Calculated properties

Task: estimate the PBEsol result for BaSn2O3 [C2/c].
Answer: mean electron mass 0.66 electron masses

Task: estimate the r2SCAN+rVV10 result for C10H8Br2Cl2N2Pd [P-1] (remark: doubtful).
Answer: mean electron mass 8.31 electron masses

Q: What does PBEsol give for Li2O [Pnma] (+3% biaxial strain in the (100) plane)?
A: The mean electron mass is 0.76 electron masses.

Task: estimate the PBEsol result for Ca2VInAl2S8 [P-42m, No. 111] (remark: doubtful: the gap is so narrow that the bands may be inverted).
Answer: mean electron mass 0.71 electron masses

Task: estimate the r2SCAN+D3(BJ) result for C14H18Ag2Cl4N2 [C2/m, No. 12] ((001) biaxial strain, ε = +3%) (remark: doubtful).
Answer: mean electron mass 1.22 electron masses

Q: What does rVV10 give for Ge5H10N2Te2 [C2/c, No. 15] (under 6 GPa)?
A: The mean electron mass is 0.54 electron masses.

Q: What does vdW-DF-C09 give for LaNa3Se3 [R-3, No. 148]?
A: The mean electron mass is 0.34 electron masses.

Task: estimate the HSE06 result for Mo3Se2S2Te2 [Cm, No. 8] (under 1.5 GPa) (remark: doubtful).
Answer: mean electron mass 0.58 electron masses

Q: What does BLYP give for SrSi4O9 [C2, No. 5]?
A: The mean electron mass is 0.61 electron masses.

Task: estimate the AM05 result for PbMgS2 [P3m1] (at 2 GPa).
Answer: mean electron mass 0.47 electron masses

Q: What does HSE12+SOC give for C3H3ClN2O3 [P21/m]?
A: The mean electron mass is 3.56 electron masses.

Task: estimate the PBEsol result for Ag3TiF7 [R3m, No. 160].
Answer: mean electron mass 0.64 electron masses

Q: What does r2SCAN give for CuAg3Zn2Si2S8 [P1]?
A: The mean electron mass is 0.23 electron masses.

Q: What does LDA give for Sc3Ga2Al3P8 [Cmm2] (+1.6% biaxial strain in the (001) plane, other dimensions held)?
A: The mean electron mass is 0.31 electron masses.

Task: estimate the HSE06+D3 result for Ga5Al3Se7S [P3m1, No. 156] (under 1 GPa).
Answer: mean electron mass 0.55 electron masses

Task: estimate the PBEsol result for SrPb2Te2Se [Immm, No. 71].
Answer: mean electron mass 0.17 electron masses